compound, system, theory, remark, result
HCN* → CH* + N* on Ir(111) precovered with 3.9 N/nm², 1.03 nm² cell, harmonic transition-state theory on optB88-vdW//rev-vdW-DF2, "the same calculation in rev-vdW-DF2 missed its lab check on clean surfaces' barriers; the barrier may be too high, as the path starts above the reactants' lowest state; the layer rearranges into a higher form than its reference, and a lower one may exist", "log10 k_fwd (s⁻¹) at 200 °C -3.5; log10 k_fwd (s⁻¹) at 300 °C -0.9; log10 k_fwd (s⁻¹) at 400 °C 1.0; lg(k_rev/s⁻¹) at 300 °C, site-normalised, unit coverages -0.9"
reaction Ru(cymene)(tmm)* + O* → Ru(cyclo[C(CH(CH3)2)CHCHC(CH2)CHCH])(tmm)* + OH* on Ru(0001) precovered with 5.0 O per nm², "1.59 nm² cell, cymene: p-cymene, tmm: trimethylenemethane", harmonic transition-state theory on RPBE//rev-vdW-DF2, "may be too fast, as any rise to the separated fragments isn't counted", "log10 of the forward rate constant in s⁻¹ at 200 °C, per site at unit coverages 2.0; log10 of the forward rate constant in s⁻¹ at 300 °C, per site at unit coverages 4.0; log10 of the forward rate constant in s⁻¹ at 400 °C, per site at unit coverages 5.4"
the reaction Rh(MeCp)(chd)* → Rh(cyclo[CH2CHCHCHCHCH])(MeCp)* + H* on Rh(211) precovered with 7.3 CO per nm², "1.78 nm² cell, chd: 1,3-cyclohexadiene", harmonic transition-state theory on rev-vdW-DF2, "this method missed its lab check on clean surfaces' barriers; the barrier may be too low, as DFT didn't follow the whole path; may be too fast, as any rise to the separated fragments isn't counted", "log10 k_fwd (s⁻¹) at 200 °C 8.1; log10 k_fwd (s⁻¹) at 300 °C 9.1; log10 k_fwd (s⁻¹) at 400 °C 9.9; log₁₀ of the reaction probability per gas-surface collision at 300 °C, without blocking by the layer 0.0"
MoOCl3* → MoOCl2* + Cl* on Mo(110) precovered with 14.3 Zn/nm², 1.12 nm² cell, harmonic transition-state theory on optB88-vdW//rev-vdW-DF2, "the same calculation in rev-vdW-DF2 missed its lab check on clean surfaces' barriers; may be too fast, as any rise to the separated fragments isn't counted", log10 k_fwd (s⁻¹) at 200 °C 10.4; log10 k_fwd (s⁻¹) at 300 °C 10.8; log10 k_fwd (s⁻¹) at 400 °C 11.1; log10 of the reactive sticking coefficient at 300 °C 0.0